Q: What does r2SCAN give for Al₂Ag₂La (I4/mmm) (under biaxial strain of +1.5% in the (110) plane, other dimensions fixed)?
A: The average nearest-neighbour interatomic distance is 2.796 Å, the shortest center-to-vertex distance in the Ag coordination polyhedron is 2.655 Å and the longest center-to-vertex distance in the Ag coordination polyhedron is 2.655 Å.

Q: What does CHGNet 0.3.0 (machine-learned potential) give for Be (P6₃/mmc) ([0001]–[112̄0] shear strain: +1.8%)?
A: The E(ε) − E(0) is 0.226 meV atom⁻¹ and the shear component of the stress tensor is 0.492 GPa.

Q: What does PET-MAD-S 1.6 (machine-learned potential) give for Cd₄ZnSSe₄ (Imm2)?
A: The lowest Γ-point phonon frequency excluding acoustic modes (imaginary reported as negative) is 34.81 cm^-1.

Q: What does HISS give for InCu₄Gd (F4̄3m)?
A: The calculated VBM–CBM gap is 0.00 eV.

Task: estimate the PBEsol+DMFT result for Ta₂V (P3̄m1).
Answer: maximum long-time d-shell magnetic moment in the paramagnetic phase 0.507 Bohr magnetons, largest equal-time local magnetic moment of any d shell 1.929 Bohr magnetons and mass enhancement m*/m 1.252

Q: What does HISS give for La₃SbAs₂ (Immm)?
A: The volume is 31.4 A^3/atom.

Task: estimate the LAK result for CSi₅ (Imm2) (remark: doubtful: the gap is so narrow that the bands may be crossed or inverted).
Answer: calculated minimum direct band gap 0.314 eV

Task: estimate the LDA result for orthorhombic perovskite NbKO₃ (biaxially strained by -0.8% in the (010) plane).
Answer: calculated minimum direct band gap 2.915 eV

Task: estimate the LDA result for Cs2YbCl4 (I4/mmm) (remark: without LO-TO splitting).
Answer: highest-frequency Γ mode without LO–TO splitting 277 cm^-1

Task: estimate the WC result for GaCo₂Ta (Fm3̄m) (biaxially strained by -3.6% in the (001) plane).
Answer: density of states N(E) averaged over approximately EF ± 0.2 eV 0.694 states/eV per atom, ⟨vF⟩ 2.552 10⁵ m/s, spin polarization near the Fermi level 14.58 % and highest spin magnetic moment among all atomic sites 0.688 Bohr magnetons

Q: What does PBEsol give for inverse Heusler GaNiMn₂ (F4̄3m) (remark: doubtful: the cell is unstable against strain in DFT)?
A: The single-crystal elastic constant C11 is 126.6 GPa, the single-crystal elastic constant C12 is 171.8 GPa and the single-crystal elastic constant C44 is 125.1 GPa.

Task: estimate the SevenNet-0 (machine-learned potential) result for Cs₄H₃F (I4/mmm).
Answer: volume 32.6 A^3/atom

Q: What does PET-OMAD-S (machine-learned potential) give for Os₂Ca₂Ge₂C (C2/m) ([010]–[001] shear strain: +1.2%)?
A: The E(ε) − E(0) is 0.457 meV atom⁻¹ and the shear component of the stress tensor is 0.656 GPa.

Q: What does LDA give for Sn₂SiN₄ (P2₁/m) (remark: doubtful: it includes the strain energy of another functional's geometry)?
A: The E_f is -0.39 eV per atom.

Task: estimate the r2SCAN result for Cd₄MgSeTe₄ (Imm2).
Answer: lowest Γ-point phonon frequency excluding acoustic modes (imaginary reported as negative) 30.34 cm^-1

Q: What does PBEsol give for Sn₂Nb₃Hf (Amm2) (remark: without LO-TO splitting)?
A: The highest-frequency Γ mode without LO–TO splitting is 211 cm^-1.

Task: estimate the HSE06 result for HfTa2W3C6 (P4mm) (on the lattice of HfTa2Nb3C6).
Answer: density of states N(E) averaged over approximately EF ± 0.4 eV 0.343 states/eV per atom

Task: estimate the r2SCAN result for SnSi₆C (Pm) (under biaxial strain of -2.25% in the (100) plane, other dimensions fixed) (remark: doubtful).
Answer: lowest Γ-point phonon frequency excluding acoustic modes (imaginary reported as negative) -52.53 cm^-1

Task: estimate the PBEsol result for K₂P₂SO₅ (Imm2).
Answer: density 1.832 g/cm³, average nearest-neighbour interatomic distance 1.840 Å and a-axis lattice constant 6.081 Å

Q: What does rigid-ion Morse (force field) give for Sr₄SiGeO₈ (F222)?
A: The incompressibility is 68 GPa.

Task: estimate the HSE06+D3(BJ) result for ZnN₆ (P2₁/c) (biaxially strained by +1.5% in the (100) plane).
Answer: calculated VBM–CBM gap 4.89 eV

Task: estimate the DD-PBE0 result for AuCs₄Br₃ (Cmmm).
Answer: calculated minimum direct band gap 5.326 eV

Q: What does HSE06 give for KSbSe2 (C2/c)?
A: The calculated minimum direct band gap is 1.999 eV.

Q: What does r2SCAN give for Al₅Sb₃As₂ (Cm) (remark: doubtful)?
A: The effective mass of electrons is 0.38 m₀.